Computed values

La2PtAl (space group Amm2) by r²SCAN -> electric field gradient V_zz at Pt -26.3 ×10²¹ V/m², η of the EFG at Pt 0.67